Q: What does DFT (r2SCAN) give for Ga2V5S8 [P1]?
A: The largest atomic moment is 1.91 μB, the magnetisation is 0.00 T, the size of the spin polarisation at Fermi level is 0.00 % and the lead of parallel spins over the best other order is -68 meV per magnetic atom.